Computed values

When gaseous Fe(O2CH)2 (name: bis(formato)iron) is calculated with G0W0@ωB97X-D3(BJ)//ωB97X-D3(BJ) (remark: not checked against measurements), the vertical ionization energy from occupied level 7 (counted from the HOMO, degenerate levels as one) is 12.9 eV, the vertical ionization energy from occupied level 8 (counted from the HOMO, degenerate levels as one) is 13.1 eV, the vertical ionization energy from occupied level 9 (counted from the HOMO, degenerate levels as one) is 13.1 eV, the vertical ionization energy from occupied level 10 (counted from the HOMO, degenerate levels as one) is 13.9 eV, the vertical ionization energy from occupied level 11 (counted from the HOMO, degenerate levels as one) is 13.9 eV and the vertical ionization energy from occupied level 12 (counted from the HOMO, degenerate levels as one) is 14.2 eV. When gaseous Ge(OEt)4 (name: tetraethoxygermane) is calculated with G0W0@ωB97X-D3(BJ)//ωB97X-D3(BJ), the vertical ionization energy from occupied level 7 (counted from the HOMO, degenerate levels as one) is 13.5 eV, the vertical ionization energy from occupied level 8 (counted from the HOMO, degenerate levels as one) is 13.8 eV, the vertical ionization energy from occupied level 9 (counted from the HOMO, degenerate levels as one) is 14.4 eV, the vertical ionization energy from occupied level 10 (counted from the HOMO, degenerate levels as one) is 14.9 eV, the vertical ionization energy from occupied level 11 (counted from the HOMO, degenerate levels as one) is 15.1 eV and the vertical ionization energy from occupied level 12 (counted from the HOMO, degenerate levels as one) is 15.5 eV. We ran G0W0@ωB97X-D3(BJ)//ωB97X-D3(BJ) on gaseous RuCl3(NH2) (name: amidotrichlororuthenium) (remark: not checked against measurements) and found that its vertical ionization energy from occupied level 7 (counted from the HOMO, degenerate levels as one) is 12.7 eV, its vertical ionization energy from occupied level 8 (counted from the HOMO, degenerate levels as one) is 12.8 eV, its vertical ionization energy from occupied level 9 (counted from the HOMO, degenerate levels as one) is 13.4 eV, its vertical ionization energy from occupied level 10 (counted from the HOMO, degenerate levels as one) is 13.9 eV, its vertical ionization energy from occupied level 11 (counted from the HOMO, degenerate levels as one) is 14.2 eV and its vertical ionization energy from occupied level 12 (counted from the HOMO, degenerate levels as one) is 16.1 eV. When gaseous GeMeEt (name: ethyl(methyl)germanium) is calculated with G0W0@ωB97X-D3(BJ)//ωB97X-D3(BJ), the vertical ionization energy from occupied level 7 (counted from the HOMO, degenerate levels as one) is 15.8 eV. We ran G0W0@ωB97X-D3(BJ)//ωB97X-D3(BJ) on gaseous SiMe2F (name: fluorodimethylsilicon) (remark: not checked against measurements) and found that its vertical ionization energy from occupied level 7 (counted from the HOMO, degenerate levels as one) is 14.4 eV, its vertical ionization energy from occupied level 8 (counted from the HOMO, degenerate levels as one) is 14.6 eV, its vertical ionization energy from occupied level 9 (counted from the HOMO, degenerate levels as one) is 14.9 eV, its vertical ionization energy from occupied level 10 (counted from the HOMO, degenerate levels as one) is 15.1 eV, its vertical ionization energy from occupied level 11 (counted from the HOMO, degenerate levels as one) is 15.4 eV and its vertical ionization energy from occupied level 12 (counted from the HOMO, degenerate levels as one) is 15.6 eV. When gaseous Si(OMe)2 (name: dimethoxosilicon) is calculated with G0W0@ωB97X-D3(BJ)//ωB97X-D3(BJ), the vertical ionization energy from occupied level 7 (counted from the HOMO, degenerate levels as one) is 15.8 eV, the vertical ionization energy from occupied level 8 (counted from the HOMO, degenerate levels as one) is 16.0 eV, the vertical ionization energy from occupied level 9 (counted from the HOMO, degenerate levels as one) is 16.5 eV and the vertical ionization energy from occupied level 10 (counted from the HOMO, degenerate levels as one) is 17.8 eV. We ran G0W0@ωB97X-D3(BJ)//ωB97X-D3(BJ) on gaseous Rh(NMe2)3 (name: tris(dimethylamido)rhodium) (remark: not checked against measurements) and found that its vertical ionization energy from occupied level 7 (counted from the HOMO, degenerate levels as one) is 12.9 eV, its vertical ionization energy from occupied level 8 (counted from the HOMO, degenerate levels as one) is 13.5 eV, its vertical ionization energy from occupied level 9 (counted from the HOMO, degenerate levels as one) is 14.8 eV, its vertical ionization energy from occupied level 10 (counted from the HOMO, degenerate levels as one) is 15.1 eV, its vertical ionization energy from occupied level 11 (counted from the HOMO, degenerate levels as one) is 15.4 eV and its vertical ionization energy from occupied level 12 (counted from the HOMO, degenerate levels as one) is 15.7 eV. We ran G0W0@ωB97X-D3(BJ)//ωB97X-D3(BJ) on gaseous Pt(O2CH)2 (name: bis(formato)platinum) (remark: not checked against measurements) and found that its vertical ionization energy from occupied level 7 (counted from the HOMO, degenerate levels as one) is 12.7 eV, its vertical ionization energy from occupied level 8 (counted from the HOMO, degenerate levels as one) is 13.3 eV, its vertical ionization energy from occupied level 9 (counted from the HOMO, degenerate levels as one) is 14.4 eV, its vertical ionization energy from occupied level 10 (counted from the HOMO, degenerate levels as one) is 16.1 eV, its vertical ionization energy from occupied level 11 (counted from the HOMO, degenerate levels as one) is 16.4 eV and its vertical ionization energy from occupied level 12 (counted from the HOMO, degenerate levels as one) is 16.9 eV. We ran G0W0@ωB97X-D3(BJ)//ωB97X-D3(BJ) on gaseous GeClI3 (name: chlorotriiodogermane) (remark: not checked against measurements) and found that its vertical ionization energy from occupied level 7 (counted from the HOMO, degenerate levels as one) is 21.6 eV, its vertical ionization energy from occupied level 8 (counted from the HOMO, degenerate levels as one) is 22.6 eV and its vertical ionization energy from occupied level 9 (counted from the HOMO, degenerate levels as one) is 25.6 eV. We ran G0W0@ωB97X-D3(BJ)//ωB97X-D3(BJ) on gaseous tBuF (name: tert-butyl fluoride) and found that its vertical ionization energy from occupied level 7 (counted from the HOMO, degenerate levels as one) is 16.6 eV and its vertical ionization energy from occupied level 8 (counted from the HOMO, degenerate levels as one) is 19.3 eV. We ran G0W0@ωB97X-D3(BJ)//ωB97X-D3(BJ) on gaseous AlMe2(NH3) (name: amminedimethylaluminium) (remark: not checked against measurements) and found that its vertical ionization energy from occupied level 7 (counted from the HOMO, degenerate levels as one) is 13.3 eV, its vertical ionization energy from occupied level 8 (counted from the HOMO, degenerate levels as one) is 14.8 eV, its vertical ionization energy from occupied level 9 (counted from the HOMO, degenerate levels as one) is 18.6 eV, its vertical ionization energy from occupied level 10 (counted from the HOMO, degenerate levels as one) is 21.2 eV and its vertical ionization energy from occupied level 11 (counted from the HOMO, degenerate levels as one) is 29.7 eV. We ran G0W0@ωB97X-D3(BJ)//ωB97X-D3(BJ) on gaseous HfCpH2 (name: (cyclopentadienyl)dihydridohafnium) (remark: not checked against measurements) and found that its vertical ionization energy from occupied level 7 (counted from the HOMO, degenerate levels as one) is 13.7 eV, its vertical ionization energy from occupied level 8 (counted from the HOMO, degenerate levels as one) is 14.1 eV, its vertical ionization energy from occupied level 9 (counted from the HOMO, degenerate levels as one) is 14.3 eV, its vertical ionization energy from occupied level 10 (counted from the HOMO, degenerate levels as one) is 18.0 eV, its vertical ionization energy from occupied level 11 (counted from the HOMO, degenerate levels as one) is 18.5 eV and its vertical ionization energy from occupied level 12 (counted from the HOMO, degenerate levels as one) is 23.1 eV. We ran G0W0@ωB97X-D3(BJ)//ωB97X-D3(BJ) on gaseous BF2(OH2) (name: aquadifluoroboron) (remark: not checked against measurements) and found that its vertical ionization energy from occupied level 7 (counted from the HOMO, degenerate levels as one) is 15.9 eV, its vertical ionization energy from occupied level 8 (counted from the HOMO, degenerate levels as one) is 16.3 eV, its vertical ionization energy from occupied level 9 (counted from the HOMO, degenerate levels as one) is 16.9 eV, its vertical ionization energy from occupied level 10 (counted from the HOMO, degenerate levels as one) is 17.8 eV, its vertical ionization energy from occupied level 11 (counted from the HOMO, degenerate levels as one) is 18.0 eV and its vertical ionization energy from occupied level 12 (counted from the HOMO, degenerate levels as one) is 19.6 eV. When gaseous BMe2(NiPr2) (name: (diisopropylamino)dimethylborane) is calculated with G0W0@ωB97X-D3(BJ)//ωB97X-D3(BJ), the vertical ionization energy from occupied level 7 (counted from the HOMO, degenerate levels as one) is 12.8 eV, the vertical ionization energy from occupied level 8 (counted from the HOMO, degenerate levels as one) is 13.1 eV, the vertical ionization energy from occupied level 9 (counted from the HOMO, degenerate levels as one) is 13.2 eV, the vertical ionization energy from occupied level 10 (counted from the HOMO, degenerate levels as one) is 13.6 eV, the vertical ionization energy from occupied level 11 (counted from the HOMO, degenerate levels as one) is 14.0 eV and the vertical ionization energy from occupied level 12 (counted from the HOMO, degenerate levels as one) is 14.2 eV. We ran G0W0@ωB97X-D3(BJ)//ωB97X-D3(BJ) on gaseous Nb(NH2)2 (name: diamidoniobium) (remark: not checked against measurements) and found that its vertical ionization energy from occupied level 7 (counted from the HOMO, degenerate levels as one) is 13.4 eV, its vertical ionization energy from occupied level 8 (counted from the HOMO, degenerate levels as one) is 16.1 eV, its vertical ionization energy from occupied level 9 (counted from the HOMO, degenerate levels as one) is 25.6 eV and its vertical ionization energy from occupied level 10 (counted from the HOMO, degenerate levels as one) is 38.2 eV. When gaseous CH2=C=O (name: ketene) is calculated with G0W0@ωB97X-D3(BJ)//ωB97X-D3(BJ) (remark: not checked against measurements), the vertical ionization energy from occupied level 7 (counted from the HOMO, degenerate levels as one) is 25.1 eV and the vertical ionization energy from occupied level 8 (counted from the HOMO, degenerate levels as one) is 34.6 eV. When gaseous Si(OH)(OEt)2 (name: diethoxo(hydroxo)silicon) is calculated with G0W0@ωB97X-D3(BJ)//ωB97X-D3(BJ) (remark: not checked against measurements), the vertical ionization energy from occupied level 7 (counted from the HOMO, degenerate levels as one) is 13.3 eV, the vertical ionization energy from occupied level 8 (counted from the HOMO, degenerate levels as one) is 13.5 eV, the vertical ionization energy from occupied level 9 (counted from the HOMO, degenerate levels as one) is 13.8 eV, the vertical ionization energy from occupied level 10 (counted from the HOMO, degenerate levels as one) is 13.8 eV, the vertical ionization energy from occupied level 11 (counted from the HOMO, degenerate levels as one) is 14.1 eV and the vertical ionization energy from occupied level 12 (counted from the HOMO, degenerate levels as one) is 14.5 eV. When gaseous Co(CO)2(NO)(NH3) (name: amminedicarbonyl(nitrosyl)cobalt) is calculated with G0W0@ωB97X-D3(BJ)//ωB97X-D3(BJ) (remark: not checked against measurements; spin-contaminated), the vertical ionization energy from occupied level 7 (counted from the HOMO, degenerate levels as one) is 13.1 eV, the vertical ionization energy from occupied level 8 (counted from the HOMO, degenerate levels as one) is 13.3 eV, the vertical ionization energy from occupied level 9 (counted from the HOMO, degenerate levels as one) is 13.9 eV, the vertical ionization energy from occupied level 10 (counted from the HOMO, degenerate levels as one) is 14.0 eV, the vertical ionization energy from occupied level 11 (counted from the HOMO, degenerate levels as one) is 14.4 eV and the vertical ionization energy from occupied level 12 (counted from the HOMO, degenerate levels as one) is 14.6 eV. We ran G0W0@ωB97X-D3(BJ)//ωB97X-D3(BJ) on gaseous Ti(C5Me5)H3 (name: trihydrido(pentamethylcyclopentadienyl)titanium) (remark: not checked against measurements) and found that its vertical ionization energy from occupied level 7 (counted from the HOMO, degenerate levels as one) is 13.5 eV, its vertical ionization energy from occupied level 8 (counted from the HOMO, degenerate levels as one) is 14.1 eV, its vertical ionization energy from occupied level 9 (counted from the HOMO, degenerate levels as one) is 14.8 eV, its vertical ionization energy from occupied level 10 (counted from the HOMO, degenerate levels as one) is 14.9 eV, its vertical ionization energy from occupied level 11 (counted from the HOMO, degenerate levels as one) is 15.6 eV and its vertical ionization energy from occupied level 12 (counted from the HOMO, degenerate levels as one) is 17.2 eV. When gaseous RuS2 (name: ruthenium disulfide) is calculated with G0W0@ωB97X-D3(BJ)//ωB97X-D3(BJ) (remark: not checked against measurements; a ground state's spin is unsure), the vertical ionization energy from occupied level 7 (counted from the HOMO, degenerate levels as one) is 10.5 eV, the vertical ionization energy from occupied level 8 (counted from the HOMO, degenerate levels as one) is 11.2 eV, the vertical ionization energy from occupied level 9 (counted from the HOMO, degenerate levels as one) is 11.6 eV, the vertical ionization energy from occupied level 10 (counted from the HOMO, degenerate levels as one) is 11.6 eV, the vertical ionization energy from occupied level 11 (counted from the HOMO, degenerate levels as one) is 11.8 eV and the vertical ionization energy from occupied level 12 (counted from the HOMO, degenerate levels as one) is 12.1 eV. When gaseous Ir(NMe2)2 (name: bis(dimethylamido)iridium) is calculated with G0W0@ωB97X-D3(BJ)//ωB97X-D3(BJ) (remark: not checked against measurements), the vertical ionization energy from occupied level 7 (counted from the HOMO, degenerate levels as one) is 10.0 eV, the vertical ionization energy from occupied level 8 (counted from the HOMO, degenerate levels as one) is 10.2 eV, the vertical ionization energy from occupied level 9 (counted from the HOMO, degenerate levels as one) is 10.9 eV, the vertical ionization energy from occupied level 10 (counted from the HOMO, degenerate levels as one) is 13.1 eV, the vertical ionization energy from occupied level 11 (counted from the HOMO, degenerate levels as one) is 13.4 eV and the vertical ionization energy from occupied level 12 (counted from the HOMO, degenerate levels as one) is 13.8 eV. We ran G0W0@ωB97X-D3(BJ)//ωB97X-D3(BJ) on gaseous MoBr2 (name: molybdenum dibromide) (remark: not checked against measurements) and found that its vertical ionization energy from occupied level 7 (counted from the HOMO, degenerate levels as one) is 11.7 eV, its vertical ionization energy from occupied level 8 (counted from the HOMO, degenerate levels as one) is 11.9 eV, its vertical ionization energy from occupied level 9 (counted from the HOMO, degenerate levels as one) is 12.0 eV, its vertical ionization energy from occupied level 10 (counted from the HOMO, degenerate levels as one) is 12.4 eV, its vertical ionization energy from occupied level 11 (counted from the HOMO, degenerate levels as one) is 12.8 eV and its vertical ionization energy from occupied level 12 (counted from the HOMO, degenerate levels as one) is 23.6 eV. We ran G0W0@ωB97X-D3(BJ)//ωB97X-D3(BJ) on gaseous HfFCl (name: chlorofluorohafnium) (remark: not checked against measurements) and found that its vertical ionization energy from occupied level 7 (counted from the HOMO, degenerate levels as one) is 35.5 eV. When gaseous RuH(PF3)3 (name: hydridotris(trifluorophosphine)ruthenium) is calculated with G0W0@ωB97X-D3(BJ)//ωB97X-D3(BJ) (remark: not checked against measurements), the vertical ionization energy from occupied level 7 (counted from the HOMO, degenerate levels as one) is 11.1 eV, the vertical ionization energy from occupied level 8 (counted from the HOMO, degenerate levels as one) is 13.5 eV, the vertical ionization energy from occupied level 9 (counted from the HOMO, degenerate levels as one) is 13.8 eV, the vertical ionization energy from occupied level 10 (counted from the HOMO, degenerate levels as one) is 13.9 eV, the vertical ionization energy from occupied level 11 (counted from the HOMO, degenerate levels as one) is 14.2 eV and the vertical ionization energy from occupied level 12 (counted from the HOMO, degenerate levels as one) is 16.0 eV. When gaseous PH2(NHtBu) (name: (tert-butylamino)phosphine) is calculated with G0W0@ωB97X-D3(BJ)//ωB97X-D3(BJ), the vertical ionization energy from occupied level 7 (counted from the HOMO, degenerate levels as one) is 13.6 eV, the vertical ionization energy from occupied level 8 (counted from the HOMO, degenerate levels as one) is 14.3 eV, the vertical ionization energy from occupied level 9 (counted from the HOMO, degenerate levels as one) is 14.7 eV, the vertical ionization energy from occupied level 10 (counted from the HOMO, degenerate levels as one) is 15.6 eV, the vertical ionization energy from occupied level 11 (counted from the HOMO, degenerate levels as one) is 16.3 eV and the vertical ionization energy from occupied level 12 (counted from the HOMO, degenerate levels as one) is 18.6 eV. When gaseous CuEt (name: ethylcopper) is calculated with G0W0@ωB97X-D3(BJ)//ωB97X-D3(BJ) (remark: not checked against measurements), the vertical ionization energy from occupied level 7 (counted from the HOMO, degenerate levels as one) is 14.7 eV, the vertical ionization energy from occupied level 8 (counted from the HOMO, degenerate levels as one) is 19.5 eV and the vertical ionization energy from occupied level 9 (counted from the HOMO, degenerate levels as one) is 23.3 eV. When gaseous SeH(CF3) (name: hydrido(trifluoromethyl)selenium) is calculated with G0W0@ωB97X-D3(BJ)//ωB97X-D3(BJ), the vertical ionization energy from occupied level 7 (counted from the HOMO, degenerate levels as one) is 19.2 eV. When gaseous Ta(NtBu)Br3 (name: tribromo(tert-butylimido)tantalum) is calculated with G0W0@ωB97X-D3(BJ)//ωB97X-D3(BJ) (remark: not checked against measurements), the vertical ionization energy from occupied level 7 (counted from the HOMO, degenerate levels as one) is 12.9 eV, the vertical ionization energy from occupied level 8 (counted from the HOMO, degenerate levels as one) is 13.1 eV, the vertical ionization energy from occupied level 9 (counted from the HOMO, degenerate levels as one) is 13.4 eV, the vertical ionization energy from occupied level 10 (counted from the HOMO, degenerate levels as one) is 14.2 eV, the vertical ionization energy from occupied level 11 (counted from the HOMO, degenerate levels as one) is 15.5 eV and the vertical ionization energy from occupied level 12 (counted from the HOMO, degenerate levels as one) is 15.9 eV. When gaseous AlMe(CF3) (name: methyl(trifluoromethyl)aluminium) is calculated with G0W0@ωB97X-D3(BJ)//ωB97X-D3(BJ) (remark: not checked against measurements), the vertical ionization energy from occupied level 7 (counted from the HOMO, degenerate levels as one) is 14.7 eV, the vertical ionization energy from occupied level 8 (counted from the HOMO, degenerate levels as one) is 15.2 eV, the vertical ionization energy from occupied level 9 (counted from the HOMO, degenerate levels as one) is 16.3 eV, the vertical ionization energy from occupied level 10 (counted from the HOMO, degenerate levels as one) is 18.8 eV, the vertical ionization energy from occupied level 11 (counted from the HOMO, degenerate levels as one) is 19.4 eV and the vertical ionization energy from occupied level 12 (counted from the HOMO, degenerate levels as one) is 22.6 eV. We ran G0W0@ωB97X-D3(BJ)//ωB97X-D3(BJ) on gaseous Mo(iPr)Cl5 (name: pentachloro(isopropyl)molybdenum) (remark: not checked against measurements) and found that its vertical ionization energy from occupied level 7 (counted from the HOMO, degenerate levels as one) is 12.3 eV, its vertical ionization energy from occupied level 8 (counted from the HOMO, degenerate levels as one) is 12.7 eV, its vertical ionization energy from occupied level 9 (counted from the HOMO, degenerate levels as one) is 13.2 eV, its vertical ionization energy from occupied level 10 (counted from the HOMO, degenerate levels as one) is 13.4 eV, its vertical ionization energy from occupied level 11 (counted from the HOMO, degenerate levels as one) is 14.0 eV and its vertical ionization energy from occupied level 12 (counted from the HOMO, degenerate levels as one) is 14.7 eV. We ran G0W0@ωB97X-D3(BJ)//ωB97X-D3(BJ) on gaseous SiOFBr (name: bromofluorooxosilicon) and found that its vertical ionization energy from occupied level 7 (counted from the HOMO, degenerate levels as one) is 17.6 eV and its vertical ionization energy from occupied level 8 (counted from the HOMO, degenerate levels as one) is 19.8 eV. When gaseous OsOF (name: fluorooxoosmium) is calculated with G0W0@ωB97X-D3(BJ)//ωB97X-D3(BJ) (remark: not checked against measurements), the vertical ionization energy from occupied level 7 (counted from the HOMO, degenerate levels as one) is 17.7 eV, the vertical ionization energy from occupied level 8 (counted from the HOMO, degenerate levels as one) is 30.2 eV and the vertical ionization energy from occupied level 9 (counted from the HOMO, degenerate levels as one) is 36.7 eV.